DFT results

| formula | symmetry | case | theory | remark | result |
|---|---|---|---|---|---|
| MnSnO3 | R3c | -4.5% biaxial strain in the (0001) plane | DFT (PBE) | doubtful | D(E) averaged from about 0.2 eV below to about 0.2 eV above EF 0.135 states/eV per atom |
| monoclinic ordered Ge0.3125Si0.6875 | Pm | (001) in-plane biaxial strain of +1% | DFT (PBEsol) | - | average volume per atom 21.3 Å3/atom |
| trigonal Cd2OS | P3m1 | (0001) in-plane biaxial strain of +3.6% | HSE06 hybrid DFT | - | calculated lowest direct band-gap energy E_dir 0.869 eV |
| monoclinic WMo5N6 | C2/m | - | DFT (PBEsol) | - | cell parameter a 14.71 Å; b-axis length 2.831 Å; c lattice constant 5.665 Å; ρ_calc 10.53 g/cm^3; average nearest-neighbor distance ⟨dNN⟩ 2.155 Å; lattice angle β of the conventional cell 90.01 degrees |